Simulation summary

optB86b-vdW gives HfS₂Cl₂ (No. 12) (remark: doubtful: it includes the strain energy of another functional's geometry) an enthalpy of formation of -1.58 eV atom⁻¹.
r2SCAN meta-GGA gives the Zr₂AlC(112̄0) surface (No. 166) (9.9 Å film) a surface energy σ of 2.22 J/m².